formula, functional, remark, result
"amorphous Al–B–O–N (28.6 at.% Al, 14.1 at.% B, 43.5 at.% O and 13.7 at.% N)", r2SCAN+rVV10, a learned potential made the glass, mass density 2.747 g/cm³; elastic modulus 128 GPa; mean cation coordination number 3.93; mean bond length ⟨d⟩ 1.720 Å; formation energy -2.50 eV atom⁻¹
amorphous Hf51Sc25La24 oxynitride with 8% N, r2SCAN+rVV10, a learned potential made the glass, mass density 7.460 g/cm³; elastic modulus 123 GPa; mean cation coordination number 6.26; mean bond length ⟨d⟩ 2.213 Å; formation energy -3.59 eV atom⁻¹
amorphous TiWB (atomic ratio Ti:W:B = 62:18:20), r2SCAN, a learned potential made the glass, mass density 7.357 g/cm³; average coordination number 11.9; mean bond length ⟨d⟩ 2.744 Å; formation energy -0.0944 eV atom⁻¹
amorphous As24Ge16Te60, a learned potential, -, mass density 5.243 g/cm³; number density 29.74 atoms/nm³; average coordination number 2.653
amorphous WZrCo (atomic ratio W:Zr:Co = 66:25:9), r2SCAN, a learned potential made the glass, mass density 14.15 g/cm³; average coordination number 12.7; mean bond length ⟨d⟩ 2.939 Å; formation energy 0.283 eV atom⁻¹
amorphous SiTeS (atomic ratio Si:Te:S = 16:62:22), r2SCAN+rVV10, a learned potential made the glass, mass density 4.434 g/cm³; elastic modulus 16.9 GPa; average coordination number 2.41; mean bond length ⟨d⟩ 2.522 Å; formation energy -0.138 eV atom⁻¹
"amorphous B–Mg–Si–O (28.8 at.% B, 9.1 at.% Mg, 3.3 at.% Si and 58.8 at.% O)", r2SCAN+rVV10, a learned potential made the glass, mass density 2.203 g/cm³; elastic modulus 50.9 GPa; mean cation coordination number 3.59; mean bond length ⟨d⟩ 1.605 Å; formation energy -2.65 eV atom⁻¹
"amorphous Al–Si–Y–O (21.3 at.% Al, 13.4 at.% Si, 2.6 at.% Y and 62.7 at.% O)", r2SCAN+rVV10, a learned potential made the glass, mass density 2.961 g/cm³; elastic modulus 107 GPa; mean cation coordination number 4.39; mean bond length ⟨d⟩ 1.791 Å; formation energy -3.15 eV atom⁻¹